When Ta3VW4 (P4/mmm) is calculated with PET-OMAD-S (machine-learned potential), the ΔEf is -0.06 eV atom⁻¹.
We ran DFT (r2SCAN) on Ag5In (P-62m) and found that its ΔEf is -0.04 eV atom⁻¹.